Formula; Space group; Case; Method; Remark; Result
C54 TiSi2 (101) twin boundary with Co substituting for Si; -; solute loading 2.49 atoms nm⁻², a the shortest axis, c the longest; DFT-r2SCAN; -; "nearest-neighbour Co–Si spacing (minimum) 2.41 Å; nearest-neighbour Co–Ti spacing (minimum) 2.57 Å; Bader partial charge on the Co solute -0.36 e; expansion normal to the boundary relative to the clean boundary 0.00 Å"
(110) surface of AlAs, otherwise clean; -; reaction CH3* + H* → CH4(g) (recombinative desorption) at two top atoms that face each other across a trough (Al-CH3 and As-H), 1.36 nm² surface cell; transition-state theory on RPBE//r²SCAN+rVV10; r2SCAN+rVV10 missed its lab check on barriers; "log₁₀(k/s⁻¹) for barrier crossing at 400 °C 3.8; log₁₀(k/s⁻¹) for barrier crossing at 550 °C 5.2; log₁₀(k/s⁻¹) for barrier crossing at 700 °C 6.3"
TiAl3 intermetallic; I4/mmm; Re diffusion via vacancies, starting from an Re_Al–V_Al pair, whose minimum-energy arrangement puts Re on the Ti sublattice; DFT-r2SCAN; -; "Bader charge on Re at the saddle point -2.47 e; Re magnetic moment at the saddle point 0 μB; V_rel (saddle point) -7.9 Å^3; closest Re-Ti contact in the saddle-point configuration 2.55 Å; closest Re-Al contact in the saddle-point configuration 2.60 Å"
amorphous InGaZnO4 of low density (5.53 g/cm³); -; "O atom (bonded to 3 In and 1 Zn; 2.69 Å from the defect) at an O vacancy holding two H (charge 0; as two H on metals; the missing O was bonded to 3 In and 1 Ga; nearest metals Ga at 1.9 Å, In at 2.3 Å, In at 2.4 Å, In at 2.8 Å and Zn at 3.3 Å)"; HSE06 on r²SCAN geometries; "such values missed their lab check; a learned potential made the glass; includes a lasting rearrangement of the glass"; nuclear quadrupole coupling constant C_Q of ¹⁷O 3.51 MHz
amorphous In-Ga oxide (In:Ga = 1:1); -; In atom (bonded to 5 O at 2.04 to 2.32 Å), defect-free, quenched sample 7; r²SCAN with semicore states; "such values missed their lab check, which had only other elements; a learned potential made the glass"; ¹¹⁵In nuclear quadrupole coupling constant (C_Q) -435 MHz
a-Ga2O3; -; "O atom (bonded to 3 Ga; 2.52 Å from the defect) at an O vacancy holding one H (charge -1; as H on metal; the missing O was bonded to 3 Ga; nearest metals Ga at 1.7 Å, Ga at 1.7 Å, Ga at 2.0 Å, Ga at 3.3 Å and Ga at 3.3 Å)"; DFT-r2SCAN; "such values missed their lab check; a learned potential made the glass; metals trap two of the electrons"; "nuclear quadrupole coupling constant C_Q of ¹⁷O 4.69 MHz; EFG asymmetry parameter η 0.33"
Si3H8* on PF3-precovered Ni-terminated δ-Ni2Si(100) (cell axes ordered b < a < c, 2.9 PF3 per nm²); -; 1.05 nm² surface supercell; rev-vdW-DF2; "the layer rearranges into a higher form than its reference, and a lower one may exist; an adsorbate has partly split; it may split as it lands"; "net adsorbate charge (Bader partitioning of the electron density) 0.31 e; change in surface work function after adsorption -0.15 eV; ω_max of the adsorbate (harmonic) 2145 cm-1"
Ni2Al3 intermetallic; P-3m1; Sc diffusion via vacancies, starting from an Sc_Ni–V_Ni pair, whose minimum-energy arrangement puts Sc on the Al sublattice; DFT-r2SCAN; -; "magnetic moment of Sc in the lowest-energy state 0 μB; relaxation volume in the lowest-energy state 11.6 Å^3; nearest scandium-nickel separation in the lowest-energy state 2.50 Å; nearest scandium-aluminum separation in the lowest-energy state 2.74 Å"
Si0.5Ge0.5(100)-(2×1), with one Cl on each dimer atom; -; "etch step (*Si)GeCl3 → *SiCl + GeCl2(g) (GeCl2 leaving; once the site has reacted with 2 HCl), at the Ge that starts bonded to Cl at 2.15, Cl at 2.15, Cl at 2.15 and Si at 2.43 Å, whose 2.15 Å bond breaks, whose 2.43 Å bond breaks, 1.22 nm² cell"; r²SCAN+rVV10; "includes the strain of a crowded layer; may include the relief of strain in an etched pit; one random arrangement of the alloy"; change in outward dipole moment per cell after the reaction step and removal of any gaseous product, relative to the surface before the step 0.06 e Å
amorphous Ga-Zn oxide (Ga:Zn = 1:2); -; "O atom (of a hydroxyl; neighbours Zn at 1.92 Å (which has 4 O), Zn at 2.01 Å (4 O), Zn at 2.09 Å (5 O); H at 1.038 Å; 1.04 Å from the defect) at interstitial H (charge -1; as a hydroxyl; nearest metals Zn at 2.2 Å, Zn at 2.4 Å, Zn at 2.4 Å, Zn at 2.5 Å and Zn at 2.6 Å)"; r²SCAN ΔSCF; "a learned potential made the glass; metals trap two of the electrons, and in HSE06 such forms are almost never as stable as charge +1; includes a lasting rearrangement of the glass; without the cell's charged background, about 0.2 eV higher per unit of positive charge"; O 1s binding energy relative to the average for oxygen in the defect-free film 0.73 eV
amorphous multicomponent oxide with In, Ga and Zn cations in a mole ratio of 1:3:6; -; "O atom (bonded to 4 Zn; 2.70 Å from the defect) at interstitial H (charge -1; as H on metal; nearest metals Zn at 1.7 Å, Zn at 1.7 Å, Zn at 3.1 Å, Zn at 3.1 Å and Zn at 3.3 Å)"; DFT-r2SCAN; "not checked against measurements; a learned potential made the glass; usually not the lowest form at this charge; without the cell's charged background, about 0.2 eV higher per unit of positive charge; with the core hole its sign may differ"; "initial-state chemical shift of the O 1s binding energy from its mean in the defect-free film -0.10 eV; initial-state O 1s core-level binding energy shift relative to the same atom in the defect-free structure -0.25 eV"
Si dangling bond with three N back-bonds where P replaces the Si, near the Si3N4/Al0.25Ga0.75N interface on the polar faces; -; Al0.25Ga0.75N(000-1)/a-Si3N4, N face, interface 2, distance 1.0 Å into a-Si3N4; DFT-r2SCAN; "one site in one model; the defect moves or rebonds away from this site; the same calculation in HSE06 missed its lab check"; defect transition level (+2/0) above EV of Al0.25Ga0.75N 1.21 eV
Ru; P63/mmc; Mn-O pair (Mn on Ru's site and interstitial O), 96-site supercell, 1.80 Å apart, sharing no host neighbours, O beside 3 Ru; DFT-r2SCAN; -; "V_rel(pair) − ΣV_rel(isolated defects) -1.5 Å^3; greatest distance moved by a host atom 0.32 Å; net Bader charge of manganese 0.81 e; nearest Mn–Ru separation 2.52 Å; distance of the manganese atom from its nominal lattice position 0.26 Å; net Bader charge of oxygen -1.00 e"
Al3O3N (amorphous); -; reaction Al-O + HBr → Al-Br + H-O of one molecule with one Al-O bond, minimum over the sampled bonds of this type; r²SCAN+rVV10; "this method missed its lab check on reaction energies; a learned potential made the glass; the search is unsure in glasses with a metal"; overall reaction energy from the free gas molecule and guest-free glass to the product (negative if downhill) 0.78 eV
diamond (C); -; substitutional Pt (Pt_C), charge +1, spin 1/2, about C3v symmetry, nucleus: Pt with 7 C at 1.86 to 2.52 Å, part of the defect, 1.86 Å from the atom with the most spin; DD-PBE0 on HSE06 geometries; "transition-metal guests' couplings missed their lab check; much of the isotropic part may be the PAW potential's error; the orbital term is left out, and may be large"; ¹⁹⁵Pt isotropic hyperfine constant -98.0 MHz
pristine (111) facet of Rh; -; ordered monolayer of the phosphonic acid C7H9O3P (R-PO(OH)2 → RPO3H* + ½ H2, R = benzyl), 3.22 × 10¹⁴ molecules/cm², 1 per cell; optB88-vdW on rev-vdW-DF2 geometries; "not checked against measurements; noisy by about 0.05 eV"; work function of the bare surface 5.46 eV
(001)-oriented polar orthorhombic HfO2 (space group Pca2_1) between short-circuited titanium-terminated TiN(111) electrodes; -; 8 cation planes thick, rock-salt TiN strained to fit the film, abrupt single-domain model, polarization counted from cubic fluorite, with 1/2 F added for each outermost cation at its top interface, at the top electrode; LDA on r²SCAN+rVV10 geometries; "the same calculation in r2SCAN+rVV10 missed its lab check; includes any change in the interface's bonding"; change in electron Schottky barrier height on polarization reversal (P away from minus toward the electrode) 0.45 eV
amorphous multicomponent oxide with In, Ga and Zn cations in a mole ratio of 2:1:2; -; "In atom (with a share of the trapped electrons; neighbours O at 2.14, 2.20 and 2.27 Å; nearest metal In at 2.84 Å; 3.62 Å from the defect) at interstitial H (charge -1; as a hydroxyl; nearest metals Zn at 2.5 Å, In at 2.7 Å, In at 2.8 Å, In at 3.0 Å and Zn at 3.1 Å)"; HSE06 ΔSCF on r²SCAN geometries; "not checked against measurements; a learned potential made the glass; metals trap two of the electrons, and in HSE06 such forms are almost never as stable as charge +1; includes a lasting rearrangement of the glass; without the cell's charged background, about 0.2 eV higher per unit of positive charge"; In 3d binding energy relative to the average for indium in the defect-free film -0.11 eV
single Nb_Al defect 4.7 Å beneath the Al-terminated (001) surface of θ-CuAl2; -; -; rev-vdW-DF2; -; "h_Nb above the clean-surface top atomic plane -4.70 Å; deviation of the niobium atom from the regular lattice position 0.26 Å; shortest Nb–Al distance 2.67 Å; shortest Nb–Cu distance 2.70 Å; Bader charge of the niobium atom 0.14 e; maximum atomic displacement d_max in the host 0.21 Å"
polar orthorhombic (Pca21) Hf0.5Zr0.5O2 with Al on 6.25% of the cation sites, Ti on 3.12% of the cation sites and compensating vacancies on 1.56% of the O sites; -; stress-free, one quasi-random Zr15Hf14Al2TiO63 cell, uniform polarization reversal through the tetragonal structure; DFT (LDA); "not checked against measurements; the tetragonal structure is distorted"; "polarization switching barrier 55.6 meV per formula unit; energy difference between the reversed and initial states at fixed dopant positions 40.8 meV per formula unit; spontaneous polarization Ps (half the switched charge along c) 47.6 μC cm⁻²"
amorphous In-Ga mixed oxide with a molar In-to-Ga ratio of 1:2; -; Ga atom (bonded to 5 O at 1.87 to 2.12 Å) (the higher in coupling of 2 such), no defects, quench #3; LAK on r²SCAN geometries; "such values missed their lab check; a learned potential made the glass"; gallium-71 quadrupolar coupling C_Q -12.6 MHz
Bi2 cluster adsorbed on clean InP(110); -; lowest-energy structure found, unreacted with the surface; r²SCAN+rVV10; this method missed its lab check; "energy gain per atom on clustering of isolated adatoms (positive if clustering is favorable) 0.26 eV; detachment energy of one atom to an isolated adatom 0.52 eV; Eb = (E_slab + n E_atom − E_cluster/slab)/n 2.12 eV"
Co(CO)4* → Co(CO)3* + CO* on CoSi2(111) with Si termination and a CO precoverage of 3.6 per nm²; -; 1.12 nm² surface supercell; harmonic transition-state theory on optB88-vdW//rev-vdW-DF2; "the same calculation in rev-vdW-DF2 missed its lab check on clean surfaces' barriers; the barrier may be far too high, as the top wasn't joined to the reactant; no saddle, as the path falls straight to the products; may be too fast, as any rise to the separated fragments isn't counted"; "log10 of the forward rate coefficient in s⁻¹ at 200 °C 9.2; log10 of the forward rate coefficient in s⁻¹ at 300 °C 9.9; log10 of the forward rate coefficient in s⁻¹ at 400 °C 10.4"
alpha-Al2O3; R-3c; Ca incorporated on the Al sublattice paired with Si incorporated on the Al sublattice (Ca_Al–Si_Al), ground-state configuration in each charge state; DFT-HSE06; "the supercell may bias an open shell's anisotropy; not checked against measurements"; "lowest diagonal component of the elastic dipole tensor in its principal axes, for charge state +1 and a Fermi level at the valence band edge (positive if it swells the crystal) 10.8 eV; intermediate principal value of the elastic dipole tensor (positive = expansive) for charge state +1, Fermi level at the VBM 14.9 eV; highest principal component of the elastic dipole tensor, P_max (charge state +1, Fermi level at the valence band maximum, positive for expansion of the host) 19.0 eV"
SiO2(101) surface (α-cristobalite) bearing 4.9 OH/nm² as single silanols; -; "reaction O-Fe(C5H5)* + HCOOH → O-Fe(O2CH)* + CpH (co-reactant's ligand exchange; following O-H* + FeCp2 → O-Fe(C5H5)* + CpH; the grafted Fe is bonded to one O and one OH of the surface), surface cell area 1.63 nm²"; ωB97M-V//r²SCAN+rVV10; not checked against measurements; "adsorption energy before reaction (negative if bound) -0.91 eV; reaction energy with both reactants and products at infinite separation -0.36 eV; energy change from separated reactants to products still adsorbed on the surface -0.72 eV; product desorption energy 0.36 eV"
bare NiSi(010), in the setting Pnma, whose b is the shortest axis; -; "surface Ni atom (bonded to 4 Si, and to C and Al of the adsorbate; 0.3 Å above the adsorbate-free surface's top heavy atom) beside intact adsorbed AlMe2(OiPr), coverage 0.44 per nm²"; r²SCAN+rVV10; "the thin slab distorts; the surface is metastable, as it has a lower form; at best metastable, as a reacted form is lower"; "shortest Ni-Si bond distance 2.30 Å; maximum bond distance r_max(Ni–Si) 2.40 Å; bond length between surface Ni and adsorbate C 2.30 Å; bond length between surface Ni and adsorbate Al 2.60 Å"
single Pt adatom at a close-packed step on Pt(100); -; -; transition-state theory on RPBE with r²SCAN+rVV10's prefactor; the same calculation in r2SCAN+rVV10 missed its lab check on barriers; "rate constant k(25 °C) per path for terrace hops 0.00037 s⁻¹; rate constant k(100 °C) per path for terrace hops 0.54 s⁻¹; rate constant k(250 °C) per path for terrace hops 2200 s⁻¹; rate constant k(400 °C) per path for terrace hops 220000 s⁻¹"
O interstitial in amorphous In-Ga-Zn-O (In:Ga:Zn = 4:1:1); -; at a site where it rests at charge 0 as a peroxide ion, with O bonded to Ga at 2.00 Å, In at 2.26 Å, Zn at 2.30 Å, and O bonded to Zn at 1.99 Å, Ga at 2.03 Å, In at 2.28 Å; DD-PBE0; "a learned potential made the glass; not checked against measurements, and a related check on crystals missed; a single hole may be bound too weakly; one site in one model; includes a lasting rearrangement of the glass"; "transition level ε(0/-) measured down from the CBM 1.46 eV; transition level ε(-/2-) measured down from the CBM 1.29 eV; transition level ε(0/-) measured from the VBM 1.66 eV; transition level ε(-/2-) measured from the VBM 1.83 eV"
AlN; P63mc; interstitial N at the threading edge (a-type) dislocation, Burgers vector 1/3⟨11-20⟩, line along [0001], glide plane (1-100), core structure: 4 ring, one defect per 10.0 Å of line; DFT-r2SCAN; "this method missed its lab check in Si; may include the metastable core's own relaxation"; "binding energy to the dislocation in charge state -1 (positive = attractive) 5.35 eV; binding energy to the dislocation in charge state +1 (positive = attractive) 3.90 eV; binding energy to the dislocation in charge state 0 (positive = attractive) 4.62 eV"
near-interface carbon interstitial in SiO2/4H-SiC(1-100); -; 0.6 Å into the amorphous SiO2 from interface 2, bonded to 1 O + 1 Si at charge +2, bonded to 3 Si at charge -2, Fermi level at the VBM of 4H-SiC, against graphite; DFT-r2SCAN; "one site in one model; not checked against measurements"; "E_f (q = +2) 4.71 eV; E_f (q = +1) 3.94 eV; E_f (q = 0) 4.36 eV"
4H-SiC; -; P incorporated on the Si sublattice paired with S incorporated on the C sublattice (P_Si–S_C), ground-state configuration in each charge state; DFT-HSE06; "the pair may not be bound; not checked against measurements"; "formation energy change ΔE_form at the VBM for defect charge +3 and a -1.5% hydrostatic change in cell volume 168 meV; formation energy change ΔE_form at the VBM for defect charge +3 and a +1.5% hydrostatic change in cell volume -165 meV; E_form(ε_biax = -2%) − E_form(ε_biax = 0), (001) plane, q = +3, EF = EV 672 meV; E_form(ε_biax = +2%) − E_form(ε_biax = 0), (001) plane, q = +3, EF = EV -142 meV; formation energy at -1% strain under [100] uniaxial stress relative to the unstrained crystal, charge state +3, energetically most favourable orientation, Fermi level at the valence band maximum 277 meV; formation energy at +1% strain under [100] uniaxial stress relative to the unstrained crystal, charge state +3, energetically most favourable orientation, Fermi level at the valence band maximum 19 meV"
ordered Hf0.5Zr0.5O2; Pc; C incorporated on the O sublattice paired with W incorporated on the Hf sublattice (C_O–W_Hf), polar orthorhombic phase, Hf and Zr in alternate (001) planes, charge +1, spin 1/2, on the O site with 2 Hf and 1 Zr at a mean 2.11 Å, about C1 symmetry, nucleus: Zr with 6 O at 2.03 to 2.26 Å and 1 C at 2.36 Å, 2.36 Å from the atom with the most spin; DD-PBE0 on HSE06 geometries; "hardly checked against measurements for such a metal; this charge is never the stable one; the isotropic part lacks core polarization"; ⁹¹Zr anisotropic hyperfine coupling constant b (A∥ = a + 2b) -0.54 MHz